* HfPSc (space group P4/nmm, no. 129): HSE06 N(E) within ~0.2 eV of EF 0.553 states/eV per atom
* Al4Ca2LiZn3 (space group P-4m2, no. 115): GGA-PBEsol (remark: doubtful) N(E) within ~0.2 eV of EF 0.392 states/eV per atom
* AgCuO4Pd (space group Imma, no. 74): PBEsol+DMFT largest long-lived d-shell local moment in the paramagnetic state 0.448 μ_B, maximum equal-time d-shell moment 1.137 μ_B, m*/m_band 1.923
* F14In2SbSc3 (space group Imm2, no. 44): CHGNet 0.3.0 (machine-learned potential) atomic volume 16 A^3/atom
* AsBa2Cs2Sb (space group P4mm, no. 99): r²SCAN atomic volume 50 A^3/atom
* BiMoN3 (space group Ama2, no. 40), +2% uniaxial strain along [100], other dimensions held: r²SCAN directional harmonic mean hole mass ⟨1/mh*⟩⁻¹ 0.477 m0, strain-induced change in total energy 4.791 meV/atom, stress along the uniaxial loading direction (positive for tension) 5.182 GPa
* C4H12Br4FeP (space group F-43m, no. 216), +1% biaxial strain in the (001) plane: SevenNet-l3i5+D3(BJ) (machine-learned potential) strain-induced change in total energy 0.130 meV/atom, average in-plane normal stress (+ tensile, − compressive) 0.141 GPa
* paramontroseite O2V (space group Pnma, no. 62), +2% uniaxial strain along [001], other dimensions held: HSE06 maximum local spin moment 0.820 μ_B
* AcCd2BiO6 (space group R3), -3.6% biaxial strain in the (0001) plane: GGA-PBEsol atomic volume 15 A^3/atom
* CdZn6Se7 (space group R3m): vdW-DF theoretical energy band gap 1.1 eV
* Cu2HfMnS4 (space group I-42m, no. 121), -1% biaxial strain in the (010) plane: HSE06 directional harmonic mean hole mass ⟨1/mh*⟩⁻¹ 1.328 m0, maximum local spin moment 4.440 μ_B, strain-induced change in total energy 1.301 meV/atom, average in-plane normal stress (+ tensile, − compressive) -1.003 GPa
* CGe9 (space group I-4, no. 82): GGA-PBEsol directional harmonic mean hole mass ⟨1/mh*⟩⁻¹ 0.059 m0